Computed values

[PET-MAD-S 1.6 (machine-learned potential)] CdHgZnS3 in P3m1, +1% biaxial strain in the (0001) plane: strain energy = 1.426 meV atom⁻¹, average in-plane normal stress (+ tensile, − compressive) = 0.961 GPa
[SevenNet-0 (machine-learned potential)] NiMo2 in P-3m1: formation energy = 0.01 eV per atom
[DFT-r2SCAN] GaAlN2 in No. 156, under biaxial strain of +1.6% in the (0001) plane: atomic volume = 11.2 Å^3/atom
[DFT (LDA)] Fe3CoMn3 in No. 8, under biaxial strain of +1% in the (100) plane (remark: doubtful): electronic DOS in a window of about ±0.2 eV centered on the Fermi energy = 1.537 states/eV per atom
[BLYP] PbCdTe2 in No. 123, at a pressure of 1.5 GPa: atomic volume = 33.6 Å^3/atom
[PET-OMat-S+D3(BJ) (machine-learned potential)] zinc silicon nitride (ZnSiN2) in No. 160: lowest optical phonon frequency at Γ (imaginary shown as negative) = 171.1 cm^-1
[DFT-PBE] PbGeC2 in P-4m2, on the lattice of PbSiC2: calculated electronic band gap = 0.87 eV
[PET-MAD-S 1.6 (machine-learned potential)] YGa2AlN4 in No. 119: lowest optical phonon frequency at Γ (imaginary shown as negative) = -257.9 cm^-1